Task: estimate the ωB97X-D3(BJ) result for gaseous OsO2Cl (name: chlorodioxoosmium).
Answer: Hirshfeld charge on Os 0.55 e, Hirshfeld partial charge on each oxygen atom -0.23 e, Hirshfeld charge on Cl -0.09 e, Hirshfeld atomic spin population of osmium 0.67, Hirshfeld ρ_s per O atom 0.09 and Hirshfeld atomic spin population of chlorine 0.15

Q: What does ωB97X-D3(BJ) give for gaseous OsOCl4⁻ (doublet, anion of: tetrachlorooxoosmium)?
A: The Hirshfeld charge on Os is 0.39 e, the Hirshfeld charge on O is -0.24 e, the minimum Hirshfeld charge on a single Cl atom is -0.36 e, the highest Hirshfeld charge on any Cl atom is -0.21 e, the Hirshfeld atomic spin population of osmium is 0.60 and the Hirshfeld atomic spin population of oxygen is 0.33.